* Zn2Tl2RbF7 in I4/mmm, no. 139: hybrid DFT (HSE06) calculated least direct gap 5.17 eV, calculated band gap with spin-orbit coupling 4.95 eV, calculated least direct gap with spin-orbit coupling 4.95 eV